| Formula | Space group | Theory | L* | Color coordinate a* | Color parameter b* | C* value in CIELAB color space |
|---|---|---|---|---|---|---|
| rhombohedral AuPt8La3 | #160 | DFT-r2SCAN | 77 | -1 | -2 | 2 |